crystal; case; theory; remark; result
InGaZnO₄ (amorphous, low density, 4.75 g/cm³); Ga atom (bonded to 4 O at 1.78 to 1.92 Å), defect-free, quenched sample 5; HSE06 on r2SCAN geometries; "such values missed their lab check; a learned potential made the glass"; C_Q(⁷¹Ga) -22.5 MHz
Ga₂O₃ (amorphous); "Ga atom (with a share of the trapped electrons; neighbours O at 1.91, 1.95 and 2.01 Å; nearest metal Ga at 2.45 Å; 1.63 Å from the defect) at an O vacancy holding one H (charge -1; as H on metal; the missing O was bonded to 3 Ga; nearest metals Ga at 1.1 Å, Ga at 1.6 Å, Ga at 2.5 Å, Ga at 3.1 Å and Ga at 3.4 Å)"; r2SCAN; "such values missed their lab check; a learned potential made the glass; metals trap two of the electrons, and in HSE06 such forms are almost never as stable as charge +1"; "C_Q(⁷¹Ga) -26.6 MHz; electric-field-gradient (EFG) asymmetry η 0.43"
amorphous InGaZnO_x (In/Ga/Zn molar ratio 2/2/1); Ga atom (bonded to 4 O at 1.80 to 1.90 Å), defect-free, quenched sample 3; LAK on r2SCAN geometries; "such values missed their lab check; a learned potential made the glass"; C_Q(⁷¹Ga) -21.3 MHz
amorphous InGaZnO_x (In/Ga/Zn molar ratio 1/3/2); "Ga atom (bonded to 4 O; 3.72 Å from the defect) at interstitial H (charge -1; as H on metal; nearest metals Zn at 1.7 Å, Zn at 1.7 Å, Ga at 2.8 Å, Ga at 3.0 Å and Ga at 3.4 Å)"; HSE06 on r2SCAN geometries; "such values missed their lab check; a learned potential made the glass; usually not the lowest form at this charge"; C_Q(⁷¹Ga) -7.1 MHz
amorphous In-Ga oxide (In:Ga = 1:5); "Ga atom (bonded to 4 O; 3.99 Å from the defect) at interstitial H (charge -1; as a hydroxyl; nearest metals Ga at 2.6 Å, Ga at 2.6 Å, In at 2.8 Å, Ga at 3.1 Å and Ga at 3.1 Å)"; HSE06 on r2SCAN geometries; "such values missed their lab check; a learned potential made the glass; metals trap two of the electrons, and in HSE06 such forms are almost never as stable as charge +1"; C_Q(⁷¹Ga) 16.9 MHz
amorphous InGaZnO_x (In/Ga/Zn molar ratio 1/2/1); "Ga atom (neighbours O at 1.85, 1.96 and 1.99 Å; H at 1.55 Å; nearest metal Zn at 3.15 Å; 1.55 Å from the defect) at an O vacancy holding one H (charge +1; as H on metal; the missing O was bonded to 3 Ga; nearest metals Ga at 1.7 Å, Ga at 2.7 Å, Zn at 3.2 Å, Ga at 3.3 Å and Zn at 3.5 Å)"; LAK on r2SCAN geometries; "such values missed their lab check; a learned potential made the glass"; "C_Q(⁷¹Ga) -29.7 MHz; electric-field-gradient (EFG) asymmetry η 0.89"